Calculated properties

* AgAuLa$_{2}$O$_{6}$ (space group Pm): DFT (PBEsol) hole eff. mass (directional harmonic avg.) 2.158 m_e, Hill-averaged shear modulus G$_{H}$ 49.35 GPa, aggregate Young's modulus Y (VRH) 129.1 GPa, highest phonon frequency at q = 0 for the cell used in the calculation 642.0 1/cm, mixing enthalpy with respect to Ama2 LaAuO$_{3}$ and Ama2 LaAgO$_{3}$ -2.912 meV per atom, Poisson's ratio from the Hill-averaged bulk and shear moduli 0.308
* SeSr$_{6}$Te$_{5}$ (space group C2/m): DFT (PBEsol) hole eff. mass (directional harmonic avg.) 0.341 m_e, Hill-averaged shear modulus G$_{H}$ 22.81 GPa, aggregate Young's modulus Y (VRH) 56.74 GPa, highest phonon frequency at q = 0 for the cell used in the calculation 151.8 1/cm, Poisson's ratio from the Hill-averaged bulk and shear moduli 0.244, polycrystalline longitudinal sound velocity 3.700 km s⁻¹
* Sc2ZnO4 (space group R3m): SOGGA11 hole eff. mass (directional harmonic avg.) 1.182 m_e, Hill-averaged shear modulus G$_{H}$ 49.40 GPa, aggregate Young's modulus Y (VRH) 132.0 GPa, c$_{11}$ 224.9 GPa, c$_{12}$ 134.0 GPa
* CuS$_{3}$ScSn (space group Cmc2$_{1}$): DFT (PBEsol) hole eff. mass (directional harmonic avg.) 0.720 m_e, Hill-averaged shear modulus G$_{H}$ 34.61 GPa, aggregate Young's modulus Y (VRH) 80.10 GPa, Poisson's ratio from the Hill-averaged bulk and shear moduli 0.157, polycrystalline longitudinal sound velocity 4.269 km s⁻¹, polycrystalline shear wave velocity 2.723 km s⁻¹
* BLi$_{2}$N$_{2}$Rb (space group I4/mmm): DFT (PBEsol) hole eff. mass (directional harmonic avg.) 1.282 m_e, Hill-averaged shear modulus G$_{H}$ 30.48 GPa, aggregate Young's modulus Y (VRH) 77.62 GPa, c$_{11}$ 85.74 GPa, c$_{12}$ 59.17 GPa
* Pb$_{4}$S$_{2}$Se$_{3}$Sn (space group Imm2): r2SCAN meta-GGA (remark: doubtful) hole eff. mass (directional harmonic avg.) 0.115 m_e
* Au$_{4}$BaO$_{4}$Sr (space group I$\bar{4}$m2): DFT (PBEsol) hole eff. mass (directional harmonic avg.) 0.312 m_e, highest phonon frequency at q = 0 for the cell used in the calculation 549.7 1/cm
* Li2AgAuSnS4 (space group I222): mBJ hole eff. mass (directional harmonic avg.) 1.155 m_e
* AgIn$_{2}$LiSe$_{4}$ (space group I$\bar{4}$): HSE12s hole eff. mass (directional harmonic avg.) 0.503 m_e, Hill-averaged shear modulus G$_{H}$ 15.57 GPa, aggregate Young's modulus Y (VRH) 41.33 GPa, c$_{11}$ 51.63 GPa, c$_{12}$ 32.05 GPa, c$_{13}$ 34.75 GPa
* barium triselenide (space group P4/mbm): rev-vdW-DF2 hole eff. mass (directional harmonic avg.) 0.575 m_e, Hill-averaged shear modulus G$_{H}$ 26.96 GPa, aggregate Young's modulus Y (VRH) 67.35 GPa, structural energy difference relative to the P$\bar{4}$21m form 45.71 meV per atom, Poisson's ratio from the Hill-averaged bulk and shear moduli 0.249
* CuLuO$_{2}$ (space group P6$_{3}$/mmc): DFT-LDA hole eff. mass (directional harmonic avg.) 1.317 m_e, Hill-averaged shear modulus G$_{H}$ 37.26 GPa, aggregate Young's modulus Y (VRH) 103.1 GPa, c$_{11}$ 210.9 GPa, c$_{12}$ 77.22 GPa
* BrCl$_{4}$IRb$_{2}$S (space group I4mm): SOGGA (remark: doubtful) hole eff. mass (directional harmonic avg.) 1.135 m_e